r²SCAN run on Mo1 N2 Ti1 [Pmm2] finished: a = 2.771 Å, b-axis length = 2.865 Å, unit-cell parameter c = 4.946 Å
SCAN run on Ga2CS [R3m], neutral Ga vacancy (4-fold site), 28-atom cell, from the pure elements (remark: doubtful: it includes the strain energy of another functional's geometry) finished: ΔEf = 2.83 eV
SevenNet-l3i5 (machine-learned potential) run on KMgP [P4/nmm], neutral P interstitial, 24-atom cell, from the pure elements finished: ΔEf = 1.19 eV
r²SCAN run on LuScPt2Bi2 [R3m], Ag substituting for Pt (next to 4 Bi, 3 Lu and 1 Sc), 1 in 8 finished: energy of substitution = 2.57 eV
GGA-PBEsol run on Al2 Ga3 N6 Sc1 [P31m], (10-10) facet, 4.8 Å slab finished: average nearest-neighbour interatomic distance = 1.855 Å, geometric slab thickness excluding atomic radii = 3.434 Å, separation of the closest pair of atoms = 1.796 Å
GGA-PBEsol run on Al1 N2 Nb1 [R-3m], (11-20) facet, 4.3 Å slab finished: E_surf = 2.96 J/m^2
MACE-MPA-0 (machine-learned potential) run on ScCuP2 [P4/nmm], (100) surface, 3.6 Å film finished: E_surf = 1.03 J/m^2
LDA run on As1 Ga2 N1 [Cm] (remark: doubtful: it includes the strain energy of another functional's geometry) finished: GaN–GaAs mixing energy (P63mc endmembers as reference) = 183.5 meV per atom
GGA-PBEsol run on beta-CoAl, (110) facet, 4.0 Å slab (remark: doubtful: it includes the strain energy of another functional's geometry) finished: E_surf = 2.74 J/m^2
SCAN run on diamond cubic Si, In_Si, 1 out of 32 (remark: doubtful: it includes the strain energy of another functional's geometry) finished: energy of substitution = 1.39 eV
GGA-PBE run on Ta1 W2 [Fmmm], (001) facet, 13.5 Å slab finished: electron work function = 4.90 eV
PET-MAD-S 1.6 (machine-learned potential) run on Cd1 Ga1 In1 S4 [Ama2] finished: shear sound speed (polycrystalline) = 2.113 km/s, Debye temperature from elastic wave velocities = 240.7 K
LDA run on GaS [P63mc], sheet, 2 layers (remark: doubtful) finished: directionally averaged hole effective mass (harmonic mean) = 4.334 m₀
PBE+D3 run on Al6 S1 Se3 Te2, nanosheet (remark: doubtful) finished: electron affinity = 3.34 eV
MACE-MPA-0 (machine-learned potential) run on Ge5SiN8 [R-3m], S substituting for N (next to 4 Ge), 1 in 16 finished: energy of substitution = 3.06 eV
LDA run on Mg1 Se2 Zn1 [R3m], (11-20) facet, 8.2 Å slab finished: electron affinity = 3.89 eV
GGA-PBE run on C4 Mg3 Ni1 [Immm], (010) facet, 10.8 Å slab (remark: doubtful: it includes the strain energy of another functional's geometry) finished: E_surf = 0.88 J/m^2
GGA-PBE run on Si2 Ti1 Zr1 [Pmc2_1] finished: a = 3.727 Å, b-axis length = 5.180 Å, unit-cell parameter c = 6.811 Å, mass per unit volume = 4.931 g/cm^3, average nearest-neighbour interatomic distance = 2.549 Å, separation of the closest pair of atoms = 2.437 Å
GGA-PBEsol run on Co3 Ni1 [P4/mmm], (110) facet, 5.2 Å slab finished: E_surf = 2.91 J/m^2
SCAN run on Cr1 Nb1 O4 [I-4m2] finished: density of states within about 0.4 eV of the Fermi energy = 0.032 states/eV per atom, spin polarisation in the vicinity of the Fermi level = 81.90 %, maximum local spin moment = 2.821 μ_B
PBE+D3(BJ) run on Nb2 S5 Te3 W2 [Cm] finished: W4S5Te3–Nb4S5Te3 mixing energy (Cm endmembers as reference) = 4.988 meV per atom
r²SCAN run on YSc2N3 [I4/mmm] finished: Debye temperature from elastic wave velocities = 776.5 K
PBE0 run on Al3 O6 Sc1 [R3] finished: calculated largest eigenvalue gap in the neighborhood of the Fermi level = 7.935 eV, calculated electronic gap between occupied and empty levels = 7.935 eV
LDA run on layered hexagonal AlN [P6_3/mmc], V_N⁰, 32-atom simulation cell, N-rich chemical potentials (remark: doubtful: it includes the strain energy of another functional's geometry) finished: ΔEf = 6.01 eV